Relaxed structures from a DFT study of these cases:
- C on O's site with added H near the interface of amorphous Al2O3 on β-Ga2O3(-201)
- C on O's site near the interface of amorphous Al2O3 on β-Ga2O3(-201)

They can include metastable forms and reference structures, such as a clean host or a free molecule. Learned potentials proposed many of the starting structures, and made any amorphous part.

A periodic cell (Al48CGa60HO161, charge +2, net moment 1 μB), relaxed in r2SCAN:
271
Lattice="10.5862 0 0 0.3246 10.5813 0 0 0 25.3893" pbc="T T T"
Al 0.469 9.951 0.026
Ga 5.979 8.69 0.122
Ga 3.687 6.668 0.199
Ga 9.892 2.275 0.341
Ga 7.845 0.148 0.428
Ga 1.701 4.252 0.427
O 3.388 4.868 0.833
O 5.453 6.953 0.797
O 0.998 2.694 1.099
O 0.404 5.529 1.081
O 7.602 9.091 1.069
O 4.778 9.953 1.127
O 9.605 0.482 1.196
O 3.901 1.919 1.249
O 6.227 4.017 1.169
O 8.391 6.125 1.175
O 6.666 1.422 1.303
O 2.623 7.693 1.285
O 10.493 8.506 1.329
O 1.866 10.442 1.32
O 8.845 3.376 1.456
Ga 6.471 5.882 1.997
Ga 4.353 3.768 2.079
Ga 3.222 9.28 2.149
Ga 2.098 1.612 2.219
Ga 1.051 7.184 2.225
Ga 8.71 8.034 2.183
Ga 5.096 0.792 2.413
Ga 7.288 2.896 2.483
Ga 9.393 4.951 2.483
Ga 10.857 10.121 2.633
O 4.964 5.309 3.133
O 2.794 3.209 3.181
O 7.15 7.343 3.159
O 3.349 0.396 3.311
O 9.908 6.728 3.261
O 5.534 2.523 3.364
O 7.689 4.613 3.399
O 2.082 6.048 3.439
O 4.288 8.2 3.429
O 1.516 8.843 3.404
O 0.659 1.084 3.497
O 9.27 9.464 3.488
O 10.539 3.957 3.594
O 6.455 10.273 3.582
O 8.323 1.792 3.669
Ga 3.8 6.497 3.929
Ga 6.004 8.521 3.949
Ga 10.036 2.279 4.115
Ga 1.685 4.367 4.05
Ga 7.81 0.12 4.178
Ga 3.226 0.54 5.144
Ga 9.777 6.909 5.116
Ga 5.411 2.665 5.199
Ga 7.599 4.749 5.233
Ga 1.424 8.963 5.23
O 4.919 0.991 5.802
O 9.289 5.245 5.755
O 0.867 7.304 5.758
O 3.101 9.462 5.793
O 7.072 3.086 5.902
O 4.257 3.863 5.939
O 1.523 4.51 5.929
O 6.445 5.964 5.946
O 3.685 6.624 5.863
O 8.622 8.088 5.943
O 5.867 8.667 5.871
O 10.816 10.176 5.936
O 2.112 1.731 5.975
O 9.916 2.416 5.98
O 7.63 0.336 6.071
Ga 6.247 10.298 6.782
Ga 0.544 1.138 6.94
Ga 4.872 5.415 6.915
Ga 1.928 6.252 6.944
Ga 4.097 8.331 6.947
Ga 8.251 2.078 7.029
Ga 2.703 3.288 6.955
Ga 10.36 4.182 6.963
Ga 7.104 7.452 6.955
Ga 9.291 9.588 6.973
O 9.383 0.744 7.934
O 0.954 2.901 7.985
O 8.831 3.625 8.022
O 3.138 5.033 7.982
O 0.417 5.665 8.033
O 5.306 7.175 7.978
O 2.564 7.782 7.982
O 7.48 9.254 7.973
O 4.79 9.972 8.024
O 1.555 0.062 8.192
O 3.796 2.226 8.178
O 5.923 4.435 8.219
O 8.138 6.447 8.232
O 10.311 8.518 8.211
Ga 3.206 0.581 8.734
O 6.908 1.864 8.787
Ga 7.64 4.779 8.814
Ga 9.842 6.845 8.814
Ga 1.414 8.962 8.791
Ga 5.308 2.886 8.915
H 5.554 10.26 9.494
Ga 9.234 0.834 9.811
Ga 0.724 3.054 9.835
Ga 2.928 5.169 9.841
Ga 5.143 7.25 9.849
Ga 7.489 9.2 9.835
C 7.566 1.777 10.041
O 0.306 1.34 10.381
O 2.426 3.488 10.391
O 4.62 5.596 10.44
O 6.866 7.595 10.41
O 9.123 9.703 10.395
O 6.036 10.299 10.363
O 3.125 0.647 10.604
O 10.165 4.248 10.641
O 1.791 6.358 10.648
O 3.968 8.426 10.618
O 1.266 9.096 10.643
O 5.125 2.891 10.733
O 7.447 4.851 10.683
O 9.659 6.972 10.678
Ga 1.326 0.273 11.621
Ga 6.439 1.668 11.701
Ga 3.452 2.454 11.676
Ga 0.263 5.779 11.685
Ga 7.862 6.646 11.746
Ga 2.438 7.862 11.672
Ga 10.097 8.708 11.714
Ga 4.551 9.957 11.682
Ga 8.656 3.828 11.789
Ga 5.603 4.58 11.76
O 1.945 1.803 12.628
O 10.69 10.286 12.633
O 7.494 0.425 12.719
O 4.753 1.144 12.659
O 9.651 2.535 12.719
O 6.929 3.315 12.744
O 4.069 3.963 12.738
O 6.292 6.076 12.717
O 8.5 8.185 12.672
O 2.853 9.619 12.678
O 1.254 4.669 12.85
O 9.091 5.446 12.805
O 0.678 7.532 12.804
O 5.677 8.901 12.791
O 3.437 6.842 12.952
Ga 9.171 0.872 13.348
Ga 0.755 2.986 13.371
Ga 7.339 9.366 13.431
Ga 2.904 5.166 13.505
Ga 5.126 7.285 13.492
Al 4.647 1.216 14.506
Al 2.766 9.742 14.461
Al 6.876 3.395 14.583
Al 9.126 5.527 14.65
Al 0.552 7.658 14.637
O 6.281 1.758 14.947
O 4.436 10.157 14.903
O 8.551 3.888 15.038
O 1.268 0.264 15.135
O 10.767 5.988 15.125
O 9.046 0.98 15.165
O 0.686 2.907 15.186
O 5.654 4.55 15.219
O 2.154 8.246 15.178
O 3.502 2.32 15.333
O 2.853 5.069 15.3
O 7.985 6.702 15.324
O 5.309 7.396 15.321
O 7.237 9.516 15.253
O 9.96 8.77 15.403
Al 1.826 1.731 16.004
Al 6.409 6.099 15.953
Al 7.269 0.7 16.128
Al 4.042 3.901 16.115
Al 9.621 2.755 16.214
Al 5.536 9.078 16.18
Al 10.474 10.372 16.179
Al 1.35 5.18 16.484
Al 8.44 8.311 16.45
O 5.606 0.166 17.034
O 7.928 2.31 17
Al 2.322 8.334 17
O 0.074 1.397 17.114
O 10.468 4.186 17.18
O 8.69 10.229 17.242
O 6.724 8.099 17.341
O 3.931 9.082 17.255
O 2.631 4.172 17.446
O 6.92 5.258 17.405
O 1.48 6.803 17.353
O 1.016 9.49 17.449
O 2.576 1.063 17.542
O 5.079 3.515 17.663
O 9.291 7.198 17.709
Al 4.068 0.174 17.923
Al 6.96 3.409 18.094
Al 1.048 0.458 18.294
Al 8.207 5.936 18.382
Al 3.802 4.114 18.737
Al 0.308 7.418 18.706
Al 7.778 0.513 18.854
Al 10.211 4.094 18.922
O 8.457 4.24 18.981
Al 6.609 8.258 19.128
O 6.623 1.903 19.155
O 10.686 5.741 19.558
O 2.096 7.911 19.613
O 4.364 0.445 19.668
O 4.168 5.563 19.664
O 7.471 6.797 19.733
O 4.908 8.338 19.717
O 7.532 9.616 19.726
O 9.138 0.679 19.901
O 0.463 2.86 19.852
O 10.291 8.583 19.931
O 1.16 0.172 19.958
O 3.487 2.932 20.007
Al 3.594 7.174 20.125
Al 5.215 2.062 20.282
Al 1.937 3.058 20.821
Al 4.405 9.713 20.799
Al 10.525 1.269 20.913
Al 1.228 9.105 20.851
Al 9.053 9.591 20.885
O 5.817 3.717 20.963
Al 5.03 5.296 21.339
Al 0.324 5.815 21.308
Al 7.983 6.488 21.408
O 1.662 4.652 21.666
O 9.242 5.233 21.85
O 4.08 6.856 21.81
O 2.907 9.423 21.771
O 8.646 8.024 21.934
O 10.598 10.234 21.933
O 5.402 1.472 21.981
O 1.566 1.817 21.959
O 0.907 7.318 22.002
O 6.404 6.236 22.088
O 5.532 9.315 22.096
O 9.493 2.205 22.247
O 8.142 10.536 22.338
Al 6.155 0.063 22.755
Al 5.611 3.135 22.759
O 4.293 4.403 22.765
Al 5.48 7.637 22.83
Al 8.895 3.733 22.902
Al 9.261 0.643 23.22
Al 2.651 4.759 23.161
O 7.196 3.705 23.492
Al 3.102 9.408 23.559
Al 1.74 1.719 23.679
Al 0.979 7.369 23.734
Al 8.627 8.295 23.679
O 6.919 7.965 24.003
O 3.055 0.529 24.112
O 2.066 3.406 24.151
O 2.189 6.122 24.225
O 4.265 8.152 24.201
O 9.867 7.044 24.253
O 1.526 8.95 24.273
O 0.239 1.032 24.371
O 5.276 2.423 24.416
O 9.75 4.131 24.433
O 9.41 9.732 24.425
O 6.198 10.5 24.517
O 8.258 1.681 24.702
Al 4.49 0.979 25.141
Al 6.826 2.888 25.134
Al 9.587 5.658 25.3

A periodic cell (Al48CGa60HO161, charge +2, net moment 1 μB), relaxed in r2SCAN:
271
Lattice="10.5862 0 0 0.3246 10.5813 0 0 0 25.3893" pbc="T T T"
Al 0.466 9.949 0.021
Ga 5.978 8.688 0.116
Ga 3.684 6.669 0.191
Ga 9.895 2.273 0.338
Ga 7.841 0.144 0.422
Ga 1.703 4.249 0.423
O 3.389 4.868 0.831
O 5.452 6.951 0.792
O 1 2.693 1.104
O 0.401 5.522 1.084
O 7.599 9.088 1.068
O 4.776 9.955 1.124
O 9.603 0.478 1.195
O 6.234 4.012 1.169
O 8.391 6.116 1.173
O 6.67 1.418 1.31
O 3.909 1.92 1.253
O 2.62 7.693 1.281
O 10.489 8.499 1.323
O 1.863 10.445 1.323
O 8.858 3.366 1.47
Ga 6.474 5.88 1.984
Ga 4.359 3.767 2.073
Ga 3.221 9.281 2.144
Ga 2.1 1.611 2.223
Ga 1.049 7.185 2.22
Ga 8.711 8.027 2.173
Ga 5.096 0.794 2.416
Ga 7.296 2.887 2.483
Ga 9.403 4.942 2.482
Ga 10.856 10.124 2.628
O 4.968 5.307 3.128
O 2.804 3.205 3.178
O 7.154 7.334 3.151
O 3.349 0.401 3.314
O 9.904 6.719 3.263
O 5.551 2.523 3.379
O 7.698 4.603 3.402
O 2.081 6.045 3.43
O 4.29 8.198 3.411
O 1.506 8.839 3.395
O 0.653 1.086 3.508
O 9.274 9.457 3.485
O 10.54 3.956 3.62
O 6.459 10.27 3.572
O 8.323 1.795 3.697
Ga 3.799 6.499 3.912
Ga 6.007 8.517 3.927
Ga 1.697 4.362 4.039
Ga 10.036 2.278 4.141
Ga 7.812 0.11 4.169
Ga 9.77 6.911 5.116
Ga 3.226 0.536 5.153
Ga 5.433 2.655 5.215
Ga 7.597 4.751 5.224
Ga 1.405 8.969 5.221
O 0.863 7.301 5.746
O 4.931 0.98 5.798
O 9.279 5.244 5.777
O 3.674 6.617 5.848
O 5.877 8.653 5.839
O 3.089 9.447 5.755
O 4.263 3.845 5.939
O 1.548 4.499 5.922
O 6.443 5.952 5.944
O 8.622 8.096 5.94
O 10.815 10.191 5.948
O 2.107 1.736 5.977
O 9.893 2.456 6.024
O 7.092 3.098 5.959
O 7.634 0.331 6.064
Ga 6.231 10.274 6.793
Ga 10.438 4.199 6.893
Ga 4.85 5.417 6.896
Ga 1.931 6.258 6.944
Ga 7.078 7.48 6.927
Ga 4.081 8.333 6.935
Ga 0.58 1.121 6.984
Ga 8.234 2 7.01
Ga 2.735 3.259 6.983
Ga 9.287 9.583 6.988
O 9.408 0.758 7.941
O 4.766 9.877 7.948
O 0.941 2.903 8.007
O 3.123 5.011 7.98
O 0.4 5.676 8.002
O 5.297 7.141 7.957
O 2.561 7.766 7.976
O 7.468 9.294 7.976
O 8.831 3.747 8.139
O 1.621 0.052 8.204
O 3.832 2.16 8.181
O 5.877 4.407 8.196
O 8.124 6.502 8.197
O 10.331 8.53 8.199
Ga 3.318 0.485 8.793
O 7.005 1.921 8.761
Ga 7.474 4.949 8.841
Ga 9.835 6.868 8.796
Ga 1.435 8.966 8.794
Ga 5.332 2.834 8.927
H 9.281 3.603 9.003
Ga 9.264 0.788 9.834
Ga 5.124 7.268 9.834
Ga 0.825 2.978 9.891
Ga 2.95 5.162 9.851
Ga 7.324 9.357 9.86
C 7.672 1.864 10.029
O 0.346 1.28 10.379
O 2.493 3.469 10.402
O 4.645 5.592 10.429
O 6.837 7.659 10.382
O 9.064 9.685 10.367
O 3.108 0.637 10.632
O 10.129 4.156 10.553
O 1.782 6.332 10.64
O 3.947 8.436 10.593
O 1.244 9.069 10.639
O 6.083 10.51 10.561
O 5.159 2.865 10.738
O 7.436 4.9 10.68
O 9.643 6.944 10.652
Ga 1.345 0.241 11.65
Ga 6.412 1.508 11.591
Ga 4.596 9.96 11.641
Ga 3.485 2.417 11.724
Ga 0.233 5.764 11.666
Ga 7.829 6.668 11.721
Ga 2.425 7.856 11.671
Ga 10.067 8.706 11.687
Ga 8.612 3.785 11.784
Ga 5.608 4.551 11.783
O 1.93 1.801 12.63
O 10.674 10.27 12.62
O 4.714 1.169 12.708
O 9.653 2.52 12.707
O 6.928 3.319 12.727
O 4.061 3.966 12.736
O 6.283 6.078 12.71
O 8.49 8.173 12.664
O 2.855 9.596 12.676
O 7.496 0.429 12.752
O 1.234 4.646 12.808
O 9.092 5.42 12.769
O 0.658 7.518 12.784
O 5.655 8.885 12.814
O 3.424 6.827 12.938
Ga 9.172 0.864 13.354
Ga 0.743 2.974 13.377
Ga 7.324 9.359 13.42
Ga 2.877 5.156 13.487
Ga 5.109 7.27 13.499
Al 4.647 1.209 14.526
Al 2.773 9.73 14.457
Al 6.87 3.381 14.555
Al 9.121 5.51 14.624
Al 0.544 7.649 14.619
O 4.435 10.146 14.924
O 6.282 1.753 14.967
O 8.546 3.872 15.031
O 1.27 0.251 15.131
O 10.761 5.976 15.106
O 9.054 0.977 15.171
O 0.683 2.9 15.189
O 5.649 4.536 15.207
O 2.149 8.233 15.167
O 7.238 9.501 15.25
O 3.496 2.312 15.345
O 2.834 5.053 15.282
O 7.983 6.685 15.308
O 5.3 7.375 15.329
O 9.959 8.761 15.394
Al 6.409 6.078 15.938
Al 1.824 1.718 16.004
Al 7.272 0.688 16.126
Al 4.037 3.896 16.106
Al 9.617 2.741 16.214
Al 5.535 9.064 16.178
Al 10.474 10.359 16.178
Al 8.437 8.301 16.437
Al 1.342 5.17 16.474
O 5.612 0.149 17.043
O 7.94 2.289 17.02
Al 2.321 8.32 16.988
O 0.082 1.385 17.113
O 10.464 4.177 17.178
O 8.694 10.217 17.238
O 1.476 6.793 17.346
O 6.727 8.089 17.338
O 3.929 9.065 17.26
O 2.632 4.176 17.441
O 6.921 5.247 17.395
O 1.015 9.473 17.447
O 2.578 1.048 17.541
O 5.077 3.511 17.658
O 9.289 7.191 17.7
Al 4.069 0.159 17.922
Al 6.958 3.402 18.09
Al 1.052 0.441 18.289
Al 8.201 5.932 18.372
Al 3.802 4.113 18.73
Al 0.304 7.415 18.695
Al 7.776 0.517 18.842
Al 10.206 4.092 18.919
O 8.453 4.239 18.982
Al 6.611 8.257 19.121
O 6.617 1.902 19.157
O 10.684 5.738 19.554
O 2.095 7.904 19.615
O 4.359 0.441 19.668
O 4.17 5.559 19.663
O 7.47 6.794 19.726
O 4.911 8.334 19.719
O 7.53 9.617 19.72
O 9.133 0.677 19.899
O 0.457 2.859 19.853
O 10.289 8.579 19.926
O 1.157 0.166 19.956
O 3.485 2.931 20.003
Al 3.596 7.17 20.12
Al 5.21 2.058 20.279
Al 1.934 3.057 20.815
Al 1.226 9.098 20.846
Al 4.403 9.709 20.798
Al 10.522 1.266 20.905
Al 9.05 9.59 20.874
O 5.814 3.713 20.966
Al 5.028 5.293 21.337
Al 0.323 5.814 21.302
Al 7.982 6.484 21.399
O 1.66 4.65 21.664
O 9.241 5.231 21.85
O 4.078 6.853 21.809
O 2.904 9.421 21.77
O 8.643 8.021 21.928
O 10.595 10.231 21.931
O 5.397 1.469 21.982
O 1.566 1.815 21.955
O 0.904 7.316 22.001
O 6.404 6.233 22.084
O 5.526 9.314 22.099
O 9.492 2.202 22.247
O 8.139 10.532 22.338
Al 6.153 0.062 22.752
Al 5.607 3.133 22.756
O 4.292 4.403 22.769
Al 5.479 7.634 22.825
Al 8.893 3.731 22.898
Al 9.261 0.639 23.212
Al 2.649 4.757 23.157
O 7.194 3.703 23.49
Al 3.101 9.406 23.555
Al 1.74 1.716 23.674
Al 0.977 7.368 23.731
Al 8.625 8.295 23.67
O 6.918 7.963 24
O 3.054 0.526 24.113
O 2.064 3.404 24.15
O 2.184 6.119 24.225
O 4.263 8.149 24.2
O 9.865 7.043 24.251
O 1.525 8.948 24.273
O 0.239 1.031 24.371
O 5.274 2.421 24.417
O 9.746 4.125 24.435
O 9.408 9.73 24.423
O 6.202 10.499 24.518
O 8.257 1.681 24.705
Al 4.49 0.976 25.141
Al 6.826 2.886 25.128
Al 9.587 5.655 25.296

A periodic cell (Al48CGa60HO161, charge +2, net moment 1 μB), relaxed in r2SCAN:
271
Lattice="10.5862 0 0 0.3246 10.5813 0 0 0 25.3893" pbc="T T T"
Al 0.469 9.943 0.022
Ga 5.98 8.68 0.119
Ga 3.688 6.657 0.195
Ga 9.895 2.263 0.34
Ga 7.841 0.138 0.42
Ga 1.704 4.238 0.43
O 3.388 4.858 0.835
O 5.455 6.941 0.794
O 1 2.68 1.102
O 0.407 5.517 1.082
O 7.602 9.081 1.068
O 4.779 9.943 1.122
O 9.604 0.469 1.194
O 3.902 1.909 1.247
O 6.229 4.008 1.167
O 8.397 6.115 1.171
O 6.668 1.413 1.301
O 2.623 7.68 1.283
O 10.491 8.492 1.326
O 1.865 10.429 1.319
O 8.848 3.367 1.45
Ga 6.474 5.869 1.992
Ga 4.355 3.756 2.077
Ga 3.225 9.268 2.143
Ga 2.099 1.597 2.221
Ga 1.052 7.17 2.222
Ga 8.712 8.018 2.174
Ga 5.094 0.782 2.409
Ga 7.291 2.886 2.479
Ga 9.399 4.936 2.48
Ga 10.856 10.106 2.627
O 4.967 5.295 3.132
O 2.797 3.195 3.181
O 7.157 7.327 3.153
O 3.349 0.383 3.308
O 9.91 6.714 3.262
O 5.536 2.513 3.36
O 7.694 4.602 3.393
O 2.079 6.037 3.448
O 4.293 8.184 3.417
O 1.509 8.821 3.397
O 0.66 1.063 3.5
O 9.272 9.448 3.495
O 10.544 3.94 3.594
O 6.455 10.259 3.568
O 8.33 1.785 3.662
Ga 3.803 6.484 3.923
Ga 6.009 8.505 3.937
Ga 10.044 2.263 4.12
Ga 1.69 4.35 4.053
Ga 7.806 0.115 4.157
Ga 3.228 0.518 5.145
Ga 9.777 6.89 5.115
Ga 5.411 2.649 5.197
Ga 7.602 4.733 5.226
Ga 1.424 8.939 5.22
O 4.928 0.969 5.788
O 9.293 5.226 5.751
O 0.851 7.298 5.787
O 5.893 8.635 5.848
O 3.101 9.43 5.759
O 7.077 3.069 5.889
O 1.53 4.489 5.933
O 6.451 5.94 5.949
O 3.684 6.601 5.858
O 2.116 1.714 5.973
O 9.931 2.392 5.984
O 4.257 3.838 5.95
O 8.639 8.064 5.979
O 10.835 10.146 5.97
O 7.641 0.322 6.055
Ga 6.235 10.271 6.775
Ga 4.876 5.392 6.921
Ga 1.941 6.218 6.93
Ga 4.096 8.316 6.933
Ga 9.271 9.603 6.934
Ga 0.579 1.114 6.967
Ga 8.256 2.072 7.017
Ga 2.718 3.25 6.98
Ga 10.371 4.159 6.952
Ga 7.094 7.434 6.962
O 9.399 0.734 7.934
O 0.964 2.891 7.992
O 8.841 3.619 8.011
O 3.138 5.008 7.99
O 0.419 5.656 8.024
O 5.303 7.139 7.964
O 2.553 7.751 7.97
O 7.467 9.285 7.977
O 4.775 9.875 7.954
O 1.613 0.04 8.212
O 3.817 2.162 8.183
O 5.92 4.405 8.22
O 8.133 6.434 8.237
O 10.257 8.565 8.339
Ga 3.313 0.488 8.785
O 6.942 1.875 8.766
Ga 7.633 4.758 8.806
Ga 9.836 6.793 8.822
Ga 1.464 8.949 8.802
Ga 5.31 2.852 8.922
H 9.574 9.182 9.444
Ga 9.255 0.943 9.794
Ga 0.748 3.075 9.845
Ga 5.13 7.257 9.834
Ga 7.222 9.394 9.823
Ga 2.937 5.175 9.855
C 7.6 1.855 10.029
O 9.1 9.673 10.233
O 0.327 1.353 10.371
O 2.441 3.497 10.405
O 4.628 5.604 10.443
O 6.833 7.696 10.384
O 3.086 0.647 10.629
O 10.157 4.259 10.633
O 3.952 8.447 10.59
O 1.23 9.087 10.648
O 6.053 10.54 10.577
O 5.126 2.888 10.737
O 7.451 4.903 10.669
O 1.786 6.365 10.657
O 9.659 6.998 10.68
Ga 1.336 0.281 11.623
Ga 6.383 1.556 11.614
Ga 3.455 2.455 11.711
Ga 0.251 5.777 11.693
Ga 7.835 6.686 11.697
Ga 2.447 7.873 11.678
Ga 4.572 9.982 11.655
Ga 8.622 3.842 11.794
Ga 5.612 4.567 11.767
Ga 10.107 8.69 11.779
O 1.922 1.816 12.636
O 8.475 8.224 12.632
O 10.646 10.316 12.578
O 7.506 0.436 12.707
O 4.699 1.189 12.709
O 9.646 2.556 12.71
O 6.923 3.332 12.728
O 4.064 3.985 12.74
O 6.29 6.101 12.693
O 2.838 9.614 12.678
O 9.085 5.469 12.795
O 0.673 7.534 12.832
O 5.646 8.908 12.818
O 1.248 4.68 12.855
O 3.432 6.85 12.956
Ga 9.157 0.905 13.353
Ga 0.743 3.001 13.377
Ga 7.311 9.392 13.421
Ga 2.899 5.176 13.51
Ga 5.122 7.285 13.5
Al 4.637 1.228 14.527
Al 2.768 9.741 14.462
Al 6.865 3.399 14.557
Al 9.116 5.529 14.64
Al 0.559 7.648 14.668
O 4.428 10.164 14.926
O 6.28 1.764 14.957
O 8.541 3.889 15.035
O 1.259 0.261 15.128
O 10.758 5.98 15.133
O 9.046 0.986 15.168
O 0.677 2.911 15.191
O 5.647 4.554 15.213
O 2.16 8.246 15.191
O 7.234 9.522 15.248
O 3.49 2.329 15.35
O 2.844 5.075 15.305
O 7.98 6.707 15.318
O 5.303 7.393 15.33
O 9.96 8.77 15.401
Al 6.407 6.096 15.949
Al 1.817 1.729 16.005
Al 7.266 0.704 16.13
Al 4.036 3.908 16.118
Al 9.614 2.758 16.217
Al 5.533 9.08 16.182
Al 10.473 10.372 16.179
Al 8.435 8.314 16.446
Al 1.343 5.176 16.489
O 5.609 0.168 17.041
O 7.934 2.304 17.014
Al 2.326 8.334 17.014
O 0.076 1.396 17.113
O 10.461 4.183 17.187
O 8.691 10.228 17.238
O 6.726 8.104 17.34
O 3.935 9.08 17.269
O 6.922 5.257 17.401
O 1.472 6.804 17.352
O 2.574 1.059 17.542
O 2.627 4.179 17.454
O 1.014 9.489 17.45
O 5.077 3.52 17.664
O 9.288 7.199 17.706
Al 4.068 0.175 17.925
Al 6.958 3.41 18.095
Al 1.047 0.456 18.295
Al 8.204 5.937 18.378
Al 3.801 4.116 18.739
Al 0.301 7.417 18.703
Al 7.778 0.518 18.849
Al 10.205 4.093 18.927
O 8.452 4.243 18.987
Al 6.611 8.261 19.126
O 6.62 1.905 19.157
O 10.684 5.741 19.558
O 2.1 7.912 19.609
O 4.362 0.445 19.671
O 4.169 5.563 19.668
O 7.471 6.798 19.73
O 4.912 8.336 19.722
O 7.533 9.619 19.724
O 9.139 0.679 19.898
O 0.46 2.859 19.855
O 10.292 8.582 19.93
O 1.161 0.171 19.959
O 3.486 2.932 20.009
Al 3.596 7.174 20.127
Al 5.213 2.061 20.283
Al 1.936 3.056 20.82
Al 1.229 9.103 20.848
Al 4.407 9.713 20.8
Al 10.524 1.267 20.911
Al 9.053 9.59 20.88
O 5.816 3.715 20.966
Al 5.029 5.295 21.341
Al 0.324 5.812 21.307
Al 7.984 6.484 21.403
O 1.661 4.649 21.668
O 9.242 5.23 21.849
O 4.08 6.854 21.813
O 2.907 9.42 21.771
O 8.647 8.02 21.931
O 10.598 10.231 21.932
O 5.402 1.47 21.982
O 1.567 1.814 21.958
O 0.91 7.315 22
O 6.405 6.233 22.086
O 5.531 9.314 22.1
O 9.495 2.2 22.247
O 8.143 10.534 22.335
Al 6.157 0.061 22.754
Al 5.612 3.132 22.759
O 4.294 4.401 22.77
Al 5.482 7.634 22.829
Al 8.897 3.73 22.9
Al 9.262 0.638 23.217
Al 2.651 4.752 23.162
O 7.198 3.701 23.492
Al 3.105 9.401 23.557
Al 1.742 1.712 23.677
Al 0.983 7.364 23.731
Al 8.629 8.287 23.675
O 6.922 7.959 24.002
O 3.058 0.522 24.11
O 2.068 3.398 24.153
O 2.191 6.117 24.225
O 4.268 8.146 24.202
O 9.871 7.037 24.25
O 1.529 8.944 24.271
O 0.241 1.025 24.371
O 5.278 2.418 24.416
O 9.755 4.124 24.43
O 9.411 9.725 24.422
O 6.206 10.495 24.518
O 8.26 1.673 24.699
Al 4.493 0.973 25.137
Al 6.831 2.881 25.131
Al 9.592 5.649 25.297
